[PBE0-D3(BJ)/SMD//B3LYP-D4] the aqueous cleavage of the Ga-N bond of GaCl2(H2O)-NHGa(OH)2(H2O) (a cluster model of GaN) by HF with H3O⁺, 3 further explicit waters, etchant at 1 mol/L, its parts already together, a path on which the metal first binds the new group (remark: this method missed its lab check; the metal has fewer neighbors than in many solids, so may react far more easily than its film; the metal may hold too few waters; ωB97M-V's barriers on metals are below measured ones; forms with a further bridge, which can be much lower, were left out): Δ‡G at 25 °C (greatest increase from the reactants or any preceding local minimum) = 68.5 kJ/mol, log10(k_Eyring/s⁻¹) per bond at 25 °C with 1 mol/L pre-associated etchant = 0.8
[RPBE on rescaled r2SCAN geometries] niobium diboride (P6/mmm), H bound to the B vacancy (remark: not checked against measurements; the real crystal is probably full of vacancies, unlike this ideal one): base-10 logarithm of the number of vacancies per host atom needed to bind half of the hydrogen atoms at 100 °C = -21.2, base-10 logarithm of the number of vacancies per host atom needed to bind half of the hydrogen atoms at 400 °C = -12.1, base-10 logarithm of the number of vacancies per host atom needed to bind half of the hydrogen atoms at 800 °C = -7.9
[rev-vdW-DF2//r2SCAN+rVV10] Br-covered Ru(10-10) at a coverage of 8.7 Br atoms/nm², starting from the clean surface, A = 0.92 nm² per surface cell (remark: r2SCAN+rVV10 missed its lab check on level shifts; r2SCAN+rVV10's magnetism here may be an artefact): work function Φ = 4.59 eV, ΔWF vs. unmodified surface = -0.43 eV
[r2SCAN+rVV10] Si(100)-(2×1), with one H on each dimer atom, band of the rock of CH2 bonded to C and N (mixed with the rock of CH3 bonded to C; one mode per cell) at the reacting site after the step Si-H* + Hf(NEtMe)4 → Si-NEtMe* + HfH(NEtMe)3, 1.2 nm² cell (remark: not checked against measurements; the product may have lower forms): IR intensity per cell with the field normal to the surface = 1.5 km/mol
[DFT-r2SCAN] polar orthorhombic (Pca21) Hf0.5Zr0.5O2 with Sc on 12.5% of the cation sites and compensating vacancies on 3.12% of the O sites, (111) film at +2% biaxial strain, one quasi-random Hf14Zr14Sc4O62 cell, uniform polarization reversal with the polar and spacer layers swapping roles (remark: the same calculation in r2SCAN+rVV10 missed its lab check; the polar phase is strongly distorted; real films switch at far lower fields): theoretical intrinsic coercivity from the steepest slope of the polarization-reversal path, forward = 4.0 MV/cm, Ec (intrinsic, max. path slope, backward) = 3.5 MV/cm
[DFT-PBEsol] rutile TiO2 codoped with 1 Ga_Ti and 1 Cl_O per 16 f.u., most stable configuration found, fully relaxed cell, monoclinic Cm, parent rutile axes with a ≤ b, monodomain, constant strain, T = 0 K (remark: the same calculation in r2SCAN+rVV10 missed its lab check; the rutile cell can't hold a distortion that may lower it; the cell is polar, so this may be a frozen ferroelectric's response; undoped rutile TiO2 comes out much too soft): c-axis relative permittivity between −1 and +1 MV/cm = 227, dielectric polarization induced by a c-axis bias of 1 MV/cm of the stiffer polarity = 18.12 μC/cm², stored energy per unit volume at 1 MV/cm applied along c in the stiffer sense = 8.50 J/cm³, induced polarization at 1 MV/cm in the softer direction along the c axis = 21.82 μC/cm², stored energy density W at E = 1 MV/cm (E ∥ c, softer sense) = 10.39 J/cm³
[r2SCAN ΔSCF on r2SCAN+rVV10 geometries] monoclinic HfO2(001) hydroxylated to 7.6 bridged OH groups/nm², C atom (in C11H24N3Zr; bonded to 3 H, N and Zr) of reacted ZrCp(NMe2)3 (turned into C11H24N3Zr (with H from the slab, on Hf and O)), coverage 0.95 × 10¹⁴ cm⁻² (remark: its lab check passed, but had no case like this; other products may be lower): BE(C 1s) relative to E_vac of the surface prior to adsorption (single-line experimental calibration) = 290.20 eV
[r2SCAN on HSE06 geometries] carbon (Fd-3m), substitutional palladium atom, charge state 0, S = 1, approximately C_3v symmetry: sum of C atomic spin populations = 1.51 electrons, sum of Pd atomic spin populations = 0.49 electrons
[PBEsol ΔSCF on r2SCAN+rVV10 geometries] bare monoclinic ZrO2(-111), surface Zr atom (bonded to 6 O, and to N of the adsorbate; 1.4 Å below the adsorbate-free surface's top heavy atom) beside intact adsorbed NF3, coverage 0.75 per nm² (remark: its lab check passed, but had no case like this; its calibration, in a metal, may not carry over; at best metastable, as a reacted form is lower; less sure for a transition metal in a compound): BE(Zr 3d5/2) relative to E_vac of the surface prior to adsorption (single-line experimental calibration) = 186.46 eV
[RPBE//rev-vdW-DF2] surface reaction Al(CH3)Cl* → Al(CH3)* + Cl* over θ-CuAl2(101) (Al/Cu termination): activation energy from the adsorbed reactant = 0.28 eV
[PBEsol on r2SCAN geometries] Ir_i in a-SiOCN:H (11% H), averaged over the lowest-energy site in each cell (remark: not checked against measurements; the glass is a bond-switching model; inside a band): (+1/+2) CTL above the VBM = -0.27 eV
[rev-vdW-DF2//r2SCAN+rVV10] α-AlF3(11-20), reaction Al* + TMEDA(g) → Al(TMEDA)* (TMEDA = tetramethylethylenediamine) at a top Al atom (originally bonded to 5 F), A = 1.39 nm² per surface cell (remark: not checked against measurements): reaction energy of the ligand's uptake = -2.68 eV
[DFT-HSE06] near-interfacial In DB backed by one O and two As in the Al2O3/InAs(001) heterostructure (In-terminated substrate), 0.7 Å into the InAs from interface 2, the lower cation-terminated (001) face of InAs against Al2O3, total charge 0, reaction: In• + HF → In-F + H (remark: one path at one site in one model; not checked against measurements): reaction energy from isolated reactants to isolated products = 1.17 eV
[r2SCAN+rVV10//rev-vdW-DF2] scission of surface-bound Al(CH3)F2 into surface-bound AlF2 and CH3 on Pt(111) (remark: this method puts whole depositions too far uphill; a bond is so stretched that an adsorbate may be little more than its pieces): reaction energy at infinite separation of the adsorbed species = -0.32 eV
[BEEF-vdW on rev-vdW-DF2 geometries] clean RuO2(110) surface, ordered monolayer of C6H6O (R-OH → RO* + H*, R = phenyl, H* on a surface anion), areal density 5.1 nm⁻², 2-molecule supercell (remark: not checked against measurements; r2SCAN+rVV10's magnetism here may be an artefact; without spin, though the layer may be magnetic): per-molecule reaction energy ΔEr (from the uncoated surface and gaseous reactant, ΔEr < 0 favorable) = -1.16 eV
[optB86b-vdW on r2SCAN geometries] IrSi (Pnma), Ni migration by the vacancy mechanism, on Si's site, paired with a vacancy of Si, axes b < a < c (remark: not checked against measurements): vacancy–solute binding energy, positive for attraction = 0.25 eV
[ωB97M-V/C-PCM//B3LYP-D4 with no outer waters] aqueous equilibrium [Ce(H2O)8]³⁺ + CH3O3S⁻ ⇌ [Ce(CH3O3S)(H2O)8]²⁺, ligand, in any protonation state: methanesulfonate (remark: the same calculation in ωB97M-V/SMD missed its lab check): log10 K_assoc at T = 25 °C = 10.1
[PBE0-D3(BJ)/SMD//B3LYP-D4] aqueous oxidation of the Ge-Si bond of Ge(OH)2-Si on an edge of a ten-atom cage cut from silicon and capped with H, as on a (100) face, with Si elsewhere (a cluster model of SiGe) by H2O2, stepwise oxidation mechanism, 3 additional explicit waters, etchant concentration 1 mol/L (remark: this method missed its lab check; in ωB97M-V/SMD it lies below a neighboring minimum, so is no barrier from that side): free energy of the second transition state (Ge–Si bond breaking and hydrogen transfer) with respect to the isolated reactants at 25 °C = 52.1 kJ/mol
[DFT-r2SCAN] tetragonal germanium oxide, gallium-vacancy pair (Ga_{Ge}–V_{O}), charge -1, atom: O with 2 Ge at 1.86 to 1.87 Å and 1 Ga at 1.91 Å, 1.9 Å from the defect (remark: the vacancy's electrons may be shared out unevenly): ground-state Bader charge of O = -1.30 e, defect-induced change in the Bader charge on oxygen = -0.01 e
[RPBE//rev-vdW-DF2] surface reaction (CH3)2NNH2(ads) + O(ads) → CH3N(CH2)NH2(ads) + OH(ads) on Mo(110) bearing 10.7 preadsorbed O per nm², lateral cell area: 1.12 nm² (remark: the layer rearranges into a higher form than its reference, and a lower one may exist; the layer has a lower arrangement that the search missed): Ea relative to separately adsorbed reactants = 2.47 eV
[binary-encounter-Bethe (BEB) theory on G0W0 levels//ωB97X-D3(BJ)] gaseous In(tBu)3, name: tris(tert-butyl)indium (remark: not checked against measurements): Maxwellian electron-impact ionization rate coefficient at Te = 2 eV = 1.4e-15 m³/s, Maxwellian electron-impact ionization rate coefficient at Te = 3 eV = 9.7e-15 m³/s, Maxwellian electron-impact ionization rate coefficient at Te = 5 eV = 5.8e-14 m³/s, Maxwellian electron-impact ionization rate coefficient at Te = 10 eV = 2.9e-13 m³/s
[DFT-r2SCAN] amorphous In-Ga-Zn oxide (In:Ga:Zn = 10:1:1), In atom (with a share of the trapped electrons; neighbours O at 2.19, 2.19, 2.20 and 2.24 Å; nearest metal In at 3.01 Å; 2.76 Å from the defect) at interstitial H (charge -1; as a hydroxyl; nearest metals Ga at 2.7 Å, Zn at 2.7 Å, In at 2.8 Å, In at 3.0 Å and In at 3.2 Å) (remark: a learned potential made the glass; it may ionize in a larger cell; metals trap two of the electrons, and in HSE06 such forms are almost never as stable as charge +1; includes a lasting rearrangement of the glass): s-electron gain inside the atomic sphere vs. the same atom with no defect = 0.12
[binary-encounter-Bethe (BEB) theory on Hartree-Fock orbitals with an ωB97M-V threshold] gaseous IrCp(thf), name: (cyclopentadienyl)(tetrahydrofuran)iridium (remark: not checked against measurements; a ground state's spin is unsure): Maxwellian electron-impact ionization rate coefficient at Te = 2 eV = 2.9e-15 m³/s, Maxwellian electron-impact ionization rate coefficient at Te = 3 eV = 1.3e-14 m³/s
[LAK on r2SCAN geometries] amorphous oxide with a metal composition of In:Ga:Zn = 3:1:1, O atom (bonded to 1 In and 2 Ga; 3.14 Å from the defect) at an O vacancy with one H 2.7 Å away (charge -1; as H on metal; the missing O was bonded to 2 In and 1 Ga; the metals nearest to the vacant site are In at 1.5 Å, Ga at 1.7 Å, In at 2.9 Å, Zn at 3.2 Å and In at 3.3 Å) (remark: such values missed their lab check; a learned potential made the glass; metals trap two of the electrons, and in HSE06 such forms are almost never as stable as charge +1; includes a lasting rearrangement of the glass): C_Q (e²qQ/h) of ¹⁷O = 4.38 MHz
[RPBE//r2SCAN+rVV10] β-ZrF4(100), ligand transfer F* + SiCl3(CH3) → Cl* + SiFCl2(CH3), which hands Cl to a top Zr atom (originally bonded to 6 F), 1.54 nm² cell (remark: r2SCAN+rVV10 missed its lab check on barriers): barrier height measured from the adsorbed state = 0.83 eV, transition-state energy relative to the separated reactants = 1.38 eV, barrier for the reverse step, starting from the adsorbed products = 0.68 eV, largest cumulative energy rise from any state to a later one on the reaction and desorption pathway = 1.38 eV
[PBEsol (partly with r2SCAN force constants) + T-matrix and Boltzmann transport] wurtzite gallium(III) nitride (P63mc), tungsten-for-gallium substitution, q = +1, S = 2/2, without phonon–carrier scattering, n_def = 1×10²⁰ cm⁻³ (remark: the same calculation in r2SCAN missed its lab check on dopants that give free carriers; leaves out scattering by the defect's spin or reorientation; from a small supercell, whose images affect the defect strongly): mean phonon-defect scattering rate at 1 THz (mass perturbation only) = 0.15 ns⁻¹, mean phonon-defect scattering rate at 1.5 THz (mass perturbation only) = 0.95 ns⁻¹, mean phonon-defect scattering rate at 2 THz (mass perturbation only) = 4.4 ns⁻¹, mean phonon-defect scattering rate at 3 THz (mass perturbation only) = 88 ns⁻¹, mean phonon-defect scattering rate at 4 THz (mass perturbation only) = 64 ns⁻¹, mean phonon-defect scattering rate at 6 THz (mass perturbation only) = 31 ns⁻¹
[DFT-r2SCAN] amorphous oxide with a metal composition of In:Ga:Zn = 1:3:6, Zn atom (with a share of the trapped electrons; neighbours O at 1.99, 2.05 and 2.11 Å; nearest metal Ga at 2.41 Å; 4.47 Å from the defect) at an O vacancy holding one H (charge -1; as H on metal; the missing O was bonded to 1 Ga and 3 Zn; nearest metals Ga at 1.8 Å, Zn at 2.0 Å, Zn at 2.0 Å, Zn at 2.6 Å and In at 3.3 Å) (remark: such values missed their lab check; a learned potential made the glass; it may ionize in a larger cell; metals trap two of the electrons, and in HSE06 such forms are almost never as stable as charge +1): ⁶⁷Zn NMR quadrupolar coupling parameter C_Q = 29.9 MHz, asymmetry ηQ of the quadrupole coupling tensor = 0.46
[DFT-PBEsol] θ-aluminium oxide, interstitial nickel (Ni_{i}) diffusion, path: the lowest for long-range travel along one line, charge +2 (remark: a rival form or path lies close; the supercell may bias an open shell's anisotropy; not checked against measurements): lowest eigenvalue of the saddle-point elastic dipole tensor relative to the orientation-averaged ground state (positive for lattice expansion) = -9.7 eV, intermediate principal value of the saddle-point elastic dipole tensor relative to the orientation-averaged ground state (positive = expansive) = 4.0 eV, largest eigenvalue of ΔPij = Pij(saddle) − ⟨Pij(ground state)⟩ averaged over orientations (positive for lattice expansion) = 8.4 eV
[PBE0-D3(BJ)/SMD//B3LYP-D4] solution-phase (water) oxidation of the Si-C bond of Si(OH)F2-CH3, a low-k organosilicate cluster model, by ethaneperoxoic acid, stepwise oxidation mechanism, 3 additional explicit waters, etchant concentration 1 mol/L (remark: this method missed its lab check): Δ‡G at 25 °C (greatest increase from the reactants or any preceding local minimum) = 120.8 kJ/mol, log10(k_Eyring/s⁻¹) per bond at 25 °C with 1 mol/L etchant = -8.4
[DFT-r2SCAN] β-silicon nitride, magnesium-titanium pair (Mg_{Si}–Ti_{Si}), charge state -1, C1 symmetry: ⟨d(Mg–N)⟩ over 3 N neighbors of the defect Mg = 1.930 Å, net integrated spin magnetization = 1 μ_B
[DFT-r2SCAN] GaP (space group F-43m) doped with 3.9×10²⁰ cm⁻³ Mg occupying 1.56% of the Ga sublattice, neutral dopants in a periodic supercell, undoped r2SCAN lattice parameters, without SOC (remark: the same calculation in HSE06 missed its lab check): conductivity effective mass of the undoped host with the same number of holes in the rigid-band model = 0.440 m0, unscreened intraband plasma energy ħω_p of the dopant-free host with the Fermi level rigidly shifted to the same hole density = 1.10 eV
[DFT-PBEsol] cobalt (P63/mmc), substrate-free layer, 0.79 nm thick, parallel to the (0001) plane, slab of 4 atomic layers, ordered F adlayer (9.6 atoms/nm²) on the top surface: relaxed d_1,2 (top layer = 1) = 1.942 Å, relaxed d_2,3 (top layer = 1) = 2.030 Å, relaxed d_3,4 (top layer = 1) = 1.919 Å